First-principles data

## Hf2TiNbN4 (P3m1)
r2SCAN meta-GGA results
formation energy: -1.68 eV per atom

## BaSrMgB2O6 (Cm)
r2SCAN meta-GGA results
formation energy: -3.02 eV per atom

## In3BPSb3 (No. 160)
r²SCAN+SOC results
formation energy: 0.07 eV per atom

## NbHf2N3 (No. 71)
r²SCAN+SOC results
remark: doubtful: it includes the strain energy of another functional's geometry
formation energy: -1.65 eV per atom

## Al4ZrSc (No. 216)
PET-OMat-S (machine-learned potential) results
formation energy: -0.52 eV per atom

## V2PtS4Se2 (C2/m)
r²SCAN+D3(BJ) results
formation energy: -0.83 eV per atom

## Ag3SeO4F (No. 215)
GGA-PBEsol results
formation energy: -0.51 eV per atom

## Ni4Li2As3P (No. 38)
PET-OMat-S (machine-learned potential) results
formation energy: -0.42 eV per atom

## Mg3BAsO3 (No. 194)
GGA-PBEsol results
formation energy: -1.92 eV per atom

## Hg2BC2 (No. 139)
optB86b-vdW results
formation energy: 1.24 eV per atom

## InNaFr2F6 (No. 225)
GGA-PBEsol results
formation energy: -2.72 eV per atom

## WYBaKO6 (No. 216)
GGA-PBEsol results
formation energy: -2.85 eV per atom

## MgCa2Se3 (No. 71)
r2SCAN meta-GGA results
formation energy: -2.00 eV per atom

## V3ZrC4 (No. 221)
GGA-PBEsol results
formation energy: -0.45 eV per atom

## Zr3IrAu2Zn3 (P-62m)
MACE-MPA-0 (machine-learned potential) results
formation energy: -0.50 eV per atom

## CdAsP (No. 156)
LDA+SOC results
remark: doubtful: it includes the strain energy of another functional's geometry
formation energy: 0.12 eV per atom